[GGA-PBEsol] Ag1 Bi1 Yb1 in #186: volume = 25.0 A^3/atom
[r2SCAN+rVV10] TaRuCoZn in F-43m: volume = 13.4 A^3/atom